Compound & Space group & System & Theory & Result \\
\hline
orthorhombic ZrIr₂Sn & Cmcm & - & r²SCAN & ρ_calc 13.68 g/cm³; nearest-neighbor distance averaged over all atoms 2.757 angstrom; a 3.187 angstrom; b-axis lattice constant 12.51 angstrom; c 7.240 angstrom; mean nearest-neighbour (NN) distance of tin for a coordination number of 9 2.902 angstrom \\
A15 V₃Ga & Pm-3n & - & GGA-PBEsol & magnetization M 0.16 μB/atom \\
Ti2CdAu & P21/m & 2 + 2 superlattice & GGA-PBEsol & formation energy from the elements -0.25 eV per atom \\
monoclinic Ba₃SrCa₄Sn₄ & Pm & - & HSEsol & computed Eg 0.61 eV \\
cubic UCo₄Sn & F-43m & - & GGA-PBEsol & R(589 nm) 62.35 %; refractive index at 589 nm 3.652; extinction coefficient k at 589 nm 4.143; refractive index at 193 nm 1.346; extinction coefficient k at 193 nm 2.392 \\
cubic V₆RhGa & Pm-3 & - & LDA (VWN) & density of states within about 0.4 eV of the Fermi energy 1.151 states/eV per atom \\
RbZnAs & P63/mmc & - & HSEsol & V/N 27.7 A^3/atom \\
NbVC2 & Pmmn & 4 + 4 superlattice & SevenNet-l3i5 (machine-learned potential) & formation energy from the elements -0.47 eV per atom \\
monoclinic Pt₂SnGeO₂ & Pc & superlattice, 2/2 stacking & HSE06 & computed Eg 1.51 eV \\
tetragonal TiCoPdIn & P4/nmm & - & r²SCAN & density of states within about 0.4 eV of the Fermi energy 0.564 states/eV per atom; DOS spin polarization near EF 8.04 %; largest atomic spin magnetic moment 1.163 μ_B \\
monoclinic RbGdSeS & P2/m & - & LC-ωPBE & magnetization M 1.75 μB/atom \\
monoclinic TaTiNbMo₃ & P2/m & superlattice, 1/1 stacking & r²SCAN & formation energy from the elements -0.08 eV per atom \\